formula; case; functional; remark; result
gas-phase dissociation SnF4(PMe3) → SnF3(PMe3) + F; -; r²SCAN-D4//ωB97X-D3(BJ); not checked against measurements; D_0 4.87 eV
3C-SiC (F-43m) with Al on 3.12% of the Si sites (1.5×10²¹ cm⁻³); periodic array of neutral dopants, at the undoped r2SCAN lattice, no spin-orbit coupling; LAK on r²SCAN geometries; not checked against measurements; "hole Fermi energy Ev − EF of the undoped host at equal hole density in the rigid-band approximation 0.163 eV; D(EF) for rigid bands of the pure host at matched hole density 1.3e+22 per eV per cm³"
the 180° domain wall on (10-10) in wurtzite ZnO; the zigzag inversion boundary IDB*, at -4% biaxial strain across the polar axis; r2SCAN; not checked against measurements; "EDW 213.8 mJ/m²; domain-wall migration barrier per unit area 396.5 mJ/m²; polarization change across the domain wall 205.4 μC/cm²"
amorphous In-Ga-Zn oxide (In:Ga:Zn = 2:1:3); "O atom (neighbours Zn at 1.96 Å (which has 4 O), Zn at 1.98 Å (4 O), Zn at 2.15 Å (4 O), In at 2.22 Å (6 O); H at 2.28 Å; 2.28 Å from the defect) at interstitial H (charge 0; as H on metal; nearest metals Zn at 1.7 Å, In at 2.0 Å, Zn at 2.8 Å, Zn at 2.9 Å and Zn at 3.0 Å)"; HSE06 on r²SCAN geometries; "a learned potential made the glass; the structure isn't a minimum in HSE06; this form is never the stable one in HSE06"; "atomic s spin population ρs in the PAW sphere 0.005 electrons; p spin population ρp inside the atom's PAW sphere 0.142 electrons"